Formula  Space group  System  Method  Calculated bandgap energy [eV]
AlIn$_{3}$As$_{2}$Sb$_{2}$  Cmm2, no. 35  ε = +1% along [010], all other strain components zero  HSE  0.44
Cd$_{3}$STe$_{2}$  Cmc2$_{1}$, no. 36  keeping the Hg$_{3}$STe$_{2}$ lattice  HISS  2.01
Sc$_{2}$Te$_{3}$  R-3c, no. 167  -  DD-RSH-CAM+SOC  0.79
Pb$_{3}$SnCGe$_{3}$  P3m1, no. 156  -  TPSS  0.00